crystal & space group & system & theory & result \\
\hline
Zr$_3$Al & - & (111) slab, ~8 Å thick & DFT-r2SCAN & density of electronic states g(E) within roughly 0.2 eV on either side of the Fermi level 1.687 states/eV per atom \\
ordered GaP$_{0.5}$As$_{0.25}$Sb$_{0.25}$ & R3m & - & DFT-PBE & E$_{form}$ -0.29 eV per atom \\